Relaxed structures from a DFT study of Ga on Al's site in InAl3P4 (P-43m)

They can include metastable forms and reference structures, such as a clean host or a free molecule. Learned potentials proposed many of the starting structures, and made any amorphous part.

A periodic cell (Al17GaIn6P24), relaxed in r2SCAN:
48
Lattice="-5.5794 -5.5794 5.5794 -5.5794 5.5794 5.5794 -5.5794 0 -11.1589" pbc="T T T"
P -7.038 1.45 -7.028
Al -8.373 -2.789 -5.579
In -5.58 -0.005 -5.577
Al -8.369 2.791 -5.579
P -9.703 -4.132 -4.131
P -7.039 -1.458 -4.121
P -9.704 1.456 -4.124
Ga -11.16 -2.793 -2.791
Al -5.581 -2.791 -2.789
Al -8.372 -0.001 -2.79
Al -2.792 0 -2.791
Al -11.16 2.789 -2.788
Al -5.583 2.789 -2.787
P -7.037 -4.122 -1.455
P -4.125 -1.457 -1.457
P -12.618 1.457 -1.456
P -7.038 1.453 -1.453
P -9.704 4.122 -1.456
P -9.703 -1.452 -1.449
Al -8.373 -2.793 0.002
In -11.164 0.003 0.002
In -5.578 -0.001 0.001
Al -8.37 2.79 0.001
P -9.708 -4.124 1.459
P -12.617 -1.456 1.458
P -7.038 -1.457 1.456
P -9.704 1.456 1.457
P -4.122 1.456 1.456
P -7.037 4.122 1.458
Al -5.58 -2.791 2.787
Al -13.95 0.001 2.792
Al -8.371 0 2.791
Al -2.789 -0.001 2.788
Al -5.579 2.789 2.788
P -7.038 -4.123 4.121
P -9.704 -1.457 4.125
P -4.124 -1.456 4.12
P -7.036 1.457 4.12
P -4.122 4.121 4.122
Al -8.369 -2.791 5.579
In -11.161 -0.001 5.581
In -5.581 0.002 5.575
Al -8.369 2.789 5.577
In -5.583 5.577 5.574
P -7.037 -1.451 7.031
P -9.703 1.456 7.033
P -7.036 4.121 7.035
Al -8.37 0 8.37

A periodic cell (Al17GaIn6P24, charge +2), relaxed in r2SCAN with forces of up to 0.10 eV/Å left:
48
Lattice="-5.5794 -5.5794 5.5794 -5.5794 5.5794 5.5794 -5.5794 0 -11.1589" pbc="T T T"
P -7.061 -1.451 -9.624
P -7.175 1.397 -6.935
In -5.482 0.048 -5.632
Al -8.333 -2.671 -5.529
Al -8.463 2.783 -5.515
P -6.878 -1.421 -4.182
P -9.756 1.424 -4.08
P -9.555 -3.645 -3.635
Al -8.303 -0.045 -2.912
Ga -11.642 -2.762 -2.767
Al -2.782 0.002 -2.815
Al -5.587 2.767 -2.808
Al -11.151 2.798 -2.747
P -9.521 -1.955 -1.959
P -4.078 -1.447 -1.465
P -7.043 1.403 -1.498
P -9.657 4.129 -1.477
P -15.301 -1.42 -1.404
P -12.656 1.476 -1.432
Al -8.281 -2.889 -0.051
In -0.192 -0.077 -0.066
In -5.571 -0.012 -0.025
Al -8.315 2.786 -0.043
In -11.301 0.094 0.112
P -9.669 -4.093 1.433
P -7.049 -1.457 1.403
P -9.629 1.418 1.397
P -7.023 4.127 1.446
P -12.659 -1.47 1.46
P -4.157 1.453 1.47
Al -5.612 -2.773 2.768
Al -8.35 -0.034 2.78
Al -2.879 -0.014 2.821
Al -11.077 2.783 2.767
Al -5.616 2.791 2.804
Al -13.877 0.047 2.89
P -7.066 -4.073 4.13
P -9.718 -1.478 4.083
P -12.449 1.416 4.143
P -7.051 1.445 4.13
P -4.171 -1.48 4.152
Al -8.454 -2.791 5.571
In -11.074 -0.047 5.616
In -5.602 0 5.585
Al -8.367 2.786 5.582
P -7.196 -1.365 6.983
P -9.719 1.492 7.052
Al -8.442 0.058 8.398

A periodic cell (Al35GaIn12P48), relaxed in r2SCAN:
96
Lattice="5.5794 11.1589 5.5794 5.5794 5.5794 -11.1589 -5.5794 11.1589 -5.5794" pbc="T T T"
P 1.458 18.194 -15.278
Al 0.001 13.948 -13.95
Al 2.786 16.731 -13.949
Al 2.787 22.308 -13.95
P 1.452 15.281 -12.61
P 4.113 18.197 -12.623
P 4.114 23.775 -12.622
Al 2.791 8.366 -11.158
In -0.001 11.166 -11.161
Al 2.79 13.947 -11.157
In 0 16.746 -11.161
Al 2.788 19.526 -11.157
P 4.127 9.705 -9.71
P 1.461 12.613 -9.698
P -1.45 15.281 -9.708
P 4.126 15.283 -9.706
P 1.46 18.194 -9.697
P 4.126 20.863 -9.706
Al 0.002 8.369 -8.369
Ga 5.581 8.373 -8.368
Al 2.792 11.151 -8.367
Al 0 13.946 -8.369
Al 5.58 13.948 -8.369
Al 2.788 16.731 -8.367
Al 5.581 19.528 -8.369
Al 2.788 22.311 -8.368
P 4.119 7.038 -7.042
P 1.454 9.702 -7.031
P 7.032 9.705 -7.027
P -1.463 12.617 -7.04
P 4.117 12.618 -7.04
P 1.451 15.28 -7.031
P 7.032 15.282 -7.032
P 4.117 18.198 -7.041
P 1.452 20.86 -7.031
P 7.034 20.862 -7.031
P 4.117 23.778 -7.043
Al 2.79 2.789 -5.578
In -0.001 5.587 -5.581
Al -2.791 8.369 -5.579
Al 2.792 8.369 -5.579
In 0 11.166 -5.58
In 5.578 11.166 -5.58
Al -2.793 13.948 -5.578
Al 2.789 13.948 -5.577
Al 8.368 13.947 -5.578
In -0.003 16.744 -5.58
In 5.58 16.746 -5.58
Al 2.789 19.527 -5.578
P 1.462 7.035 -4.12
P -1.453 9.704 -4.128
P 4.128 9.703 -4.128
P 1.46 12.615 -4.118
P 7.038 12.616 -4.118
P -1.454 15.281 -4.127
P 4.128 15.283 -4.128
P 9.707 15.283 -4.128
P 1.46 18.193 -4.121
P 7.041 18.195 -4.118
P 4.128 20.861 -4.128
Al 0.001 2.789 -2.79
Al 2.791 5.571 -2.79
Al 0.001 8.369 -2.791
Al 5.58 8.368 -2.79
Al 2.79 11.152 -2.79
Al -0.001 13.948 -2.789
Al 5.581 13.95 -2.789
Al 2.79 16.732 -2.79
Al 8.371 16.732 -2.79
Al 0 19.525 -2.791
Al 2.79 22.31 -2.791
P 1.452 4.124 -1.453
P -1.462 7.039 -1.463
P 4.116 7.039 -1.462
P 1.452 9.704 -1.452
P 4.117 12.619 -1.462
P 1.453 15.282 -1.453
P 7.034 15.283 -1.451
P 4.117 18.199 -1.463
P 1.452 20.861 -1.454
In 0 0.006 -0.001
In -0.001 5.587 -0.001
Al 2.788 8.368 0.002
In -0.003 11.167 -0.002
In 5.578 11.165 -0.001
Al 2.789 13.948 0.001
In -0.002 16.745 -0.002
P 1.459 7.036 1.461
P 4.127 9.702 1.452
P 1.46 12.614 1.46
P 7.039 12.614 1.459
P 4.128 15.282 1.452
P 1.46 18.194 1.46
Al 2.79 11.151 2.789
Al 2.791 16.731 2.789
P 4.118 12.616 4.116

A periodic cell (Al17GaIn6P24), relaxed in HSE06:
48
Lattice="-5.5794 -5.5794 5.5794 -5.5794 5.5794 5.5794 -5.5794 0 -11.1589" pbc="T T T"
P -7.035 1.446 -7.023
Al -8.373 -2.788 -5.578
In -5.579 -0.007 -5.579
Al -8.369 2.792 -5.578
P -9.707 -4.136 -4.135
P -7.037 -1.453 -4.123
P -9.708 1.453 -4.127
Ga -11.161 -2.793 -2.791
Al -5.582 -2.791 -2.789
Al -8.372 0.001 -2.789
Al -2.792 0.002 -2.79
Al -11.161 2.788 -2.788
Al -5.584 2.789 -2.787
P -4.125 -1.455 -1.456
P -12.616 1.453 -1.45
P -9.705 4.124 -1.455
P -7.034 -4.126 -1.449
P -9.704 -1.451 -1.448
P -7.036 1.45 -1.448
Al -8.373 -2.793 0.003
In -11.163 0 0
In -5.577 -0.004 -0.001
Al -8.37 2.791 0.002
P -9.713 -4.128 1.455
P -12.614 -1.451 1.456
P -7.036 -1.451 1.454
P -1.454 -1.453 1.453
P -9.708 1.453 1.453
P -4.127 1.452 1.453
P -7.034 4.128 1.455
Al -5.581 -2.791 2.787
Al -13.95 0.003 2.792
Al -8.371 0.002 2.791
Al -2.789 0.002 2.788
Al -5.58 2.789 2.788
P -7.035 -4.126 4.126
P -9.705 -1.456 4.126
P -4.125 -1.455 4.121
P -7.033 1.454 4.126
P -4.123 4.123 4.123
Al -8.369 -2.79 5.58
In -11.16 -0.004 5.579
In -5.58 0 5.573
Al -8.369 2.79 5.578
In -5.582 5.574 5.572
P -7.035 -1.446 7.028
P -9.707 1.452 7.03
Al -8.37 0.002 8.37

A periodic cell (Al17GaIn6P24, charge +2), relaxed in HSE06 with forces of up to 0.18 eV/Å left:
48
Lattice="-5.5794 -5.5794 5.5794 -5.5794 5.5794 5.5794 -5.5794 0 -11.1589" pbc="T T T"
P -7.065 -1.459 -9.612
P -7.18 1.392 -6.933
In -5.474 0.057 -5.633
Al -8.332 -2.668 -5.525
Al -8.461 2.784 -5.512
P -6.874 -1.413 -4.188
P -9.75 1.418 -4.084
P -9.544 -3.635 -3.625
Al -8.303 -0.049 -2.913
Ga -11.64 -2.765 -2.767
Al -2.784 0.002 -2.807
Al -11.14 2.795 -2.751
Al -5.582 2.76 -2.796
P -9.515 -1.956 -1.958
P -4.086 -1.454 -1.466
P -7.048 1.398 -1.498
P -9.657 4.133 -1.479
P -15.294 -1.422 -1.407
P -12.661 1.489 -1.442
Al -8.281 -2.895 -0.052
In -0.216 -0.108 -0.092
In -5.567 -0.009 -0.029
Al -8.318 2.787 -0.048
In -11.325 0.123 0.136
P -9.663 -4.09 1.442
P -7.046 -1.458 1.393
P -9.622 1.419 1.401
P -12.655 -1.476 1.474
P -4.166 1.458 1.471
P -7.034 4.119 1.452
Al -5.606 -2.768 2.762
Al -8.346 -0.04 2.779
Al -2.887 -0.01 2.818
Al -11.079 2.782 2.761
Al -5.617 2.793 2.808
Al -13.875 0.052 2.893
P -7.062 -4.066 4.124
P -9.715 -1.475 4.087
P -12.441 1.414 4.147
P -7.055 1.445 4.127
P -4.166 -1.482 4.153
Al -8.457 -2.797 5.571
In -11.079 -0.056 5.624
In -5.602 0.002 5.578
Al -8.365 2.791 5.58
P -7.197 -1.363 6.975
P -9.716 1.496 7.045
Al -8.444 0.061 8.393

A periodic cell (Al17GaIn6P24), relaxed in DD-RSH-CAM:
48
Lattice="-5.5794 -5.5794 5.5794 -5.5794 5.5794 5.5794 -5.5794 0 -11.1589" pbc="T T T"
P -7.038 1.45 -7.028
Al -8.373 -2.789 -5.579
In -5.58 -0.005 -5.577
Al -8.369 2.791 -5.579
P -9.703 -4.132 -4.131
P -7.039 -1.458 -4.121
P -9.704 1.456 -4.124
Ga -11.16 -2.793 -2.791
Al -5.581 -2.791 -2.789
Al -8.372 -0.001 -2.79
Al -2.792 0 -2.791
Al -11.16 2.789 -2.788
Al -5.583 2.789 -2.787
P -7.037 -4.122 -1.455
P -4.125 -1.457 -1.457
P -12.618 1.457 -1.456
P -7.038 1.453 -1.453
P -9.704 4.122 -1.456
P -9.703 -1.452 -1.449
Al -8.373 -2.793 0.002
In -11.164 0.003 0.002
In -5.578 -0.001 0.001
Al -8.37 2.79 0.001
P -9.708 -4.124 1.459
P -12.617 -1.456 1.458
P -7.038 -1.457 1.456
P -9.704 1.456 1.457
P -4.122 1.456 1.456
P -7.037 4.122 1.458
Al -5.58 -2.791 2.787
Al -13.95 0.001 2.792
Al -8.371 0 2.791
Al -2.789 -0.001 2.788
Al -5.579 2.789 2.788
P -7.038 -4.123 4.121
P -9.704 -1.457 4.125
P -4.124 -1.456 4.12
P -7.036 1.457 4.12
P -4.122 4.121 4.122
Al -8.369 -2.791 5.579
In -11.161 -0.001 5.581
In -5.581 0.002 5.575
Al -8.369 2.789 5.577
In -5.583 5.577 5.574
P -7.037 -1.451 7.031
P -9.703 1.456 7.033
P -7.036 4.121 7.035
Al -8.37 0 8.37

A periodic cell (Al17GaIn6P24, charge +2), relaxed in DD-RSH-CAM with forces of up to 0.13 eV/Å left:
48
Lattice="-5.5794 -5.5794 5.5794 -5.5794 5.5794 5.5794 -5.5794 0 -11.1589" pbc="T T T"
P -7.066 -1.459 -9.61
P -7.192 1.387 -6.927
In -5.473 0.057 -5.633
Al -8.33 -2.67 -5.526
Al -8.465 2.786 -5.508
P -6.875 -1.415 -4.186
P -9.75 1.419 -4.08
P -9.54 -3.636 -3.624
Al -8.302 -0.049 -2.912
Ga -11.646 -2.766 -2.768
Al -2.784 0.002 -2.806
Al -5.583 2.761 -2.797
Al -11.141 2.796 -2.749
P -9.511 -1.958 -1.96
P -4.084 -1.457 -1.469
P -7.05 1.401 -1.499
P -9.654 4.131 -1.482
P -15.292 -1.422 -1.407
P -12.661 1.488 -1.443
Al -8.28 -2.894 -0.052
In -0.205 -0.097 -0.08
In -5.566 -0.009 -0.029
Al -8.319 2.786 -0.048
In -11.313 0.111 0.124
P -9.66 -4.088 1.444
P -7.048 -1.458 1.396
P -9.62 1.419 1.4
P -12.655 -1.477 1.473
P -4.165 1.46 1.474
P -7.038 4.117 1.455
Al -5.608 -2.769 2.763
Al -8.347 -0.039 2.778
Al -2.89 -0.013 2.818
Al -11.078 2.78 2.76
Al -5.616 2.795 2.809
Al -13.873 0.05 2.893
P -7.063 -4.065 4.124
P -9.714 -1.477 4.083
P -12.442 1.416 4.145
P -7.058 1.447 4.124
P -4.164 -1.487 4.151
Al -8.46 -2.797 5.568
In -11.078 -0.057 5.625
In -5.602 0.003 5.576
Al -8.363 2.792 5.58
P -7.208 -1.357 6.97
P -9.716 1.5 7.046
Al -8.447 0.064 8.394
